DFT results

Formula  Case  Functional  IAO charge on Mn [e]  q_IAO(1-hydroxyethane-1,1-diphosphonate) [e]  IAO group charge averaged over the water ligands [e]  Highest IAO charge on any H atom [e]  Spin population ρs(Mn)
aqueous [Mn(C2H6O7P2)(H2O)4]⁺  octahedral, quintet, ligand bound by 2 phosphoryl O, protonated at alcohol O and phosphoryl O ×2; ligand, in any protonation state: 1-hydroxyethane-1,1-diphosphonate  ωB97M-V/SMD//B3LYP-D4 with no outer waters  1.73  -1.24  0.13  0.456  3.83